| Formula | Symmetry | Theory | Result |
|---|---|---|---|
| monoclinic PaRbCs2Se4 | No. 10 | DFT (r2SCAN) | r²SCAN bandgap excluding SOC 1.36 eV |
| tetragonal Bi4Pd4Zr3 | No. 121 | r²SCAN shifted to the HSE06 gap | theoretical offset of the absorption onset above the band gap 0.72 eV; direct absorption onset at α = 10 μm⁻¹ 1.41 eV; direct absorption coefficient at 589 nm 61 per μm; ideal solar conversion efficiency of a 0.5 micron thick PV cell without phonon-assisted absorption 9.3 % |
| tetragonal AgIrSr2N | No. 123 | DFT (r2SCAN) | C11 112 GPa; C12 21.7 GPa; C13 36.1 GPa; C33 352 GPa; C44 25.4 GPa; C66 21.2 GPa |
| Sc3Pd2Ag3 | P-62m | DFT (r2SCAN) | V/N 18.8 Å^3/atom |
| monoclinic MoNa3F7 | No. 8 | r²SCAN+U | formation energy -2.95 eV atom⁻¹ |
| monoclinic IrSr2Ge2 | No. 12 | DFT (r2SCAN) | lightness in the CIE L*a*b* color space 72; a* coordinate in CIELAB color space -2; b* (CIELAB color) 3; C*_ab 4 |
| orthorhombic Au4Cu3V | No. 51 | DFT (r2SCAN) | average QTAIM atomic volume of V 10.3 Å³; average QTAIM atomic volume of Cu 11.4 Å³; average QTAIM atomic volume of Au 18.9 Å³ |
| monoclinic Cs4O2F3 | No. 15 | r²SCAN+rVV10 | valence-band hole effective mass at an angle of 10° to the reciprocal axis a* 9.8 m_0 |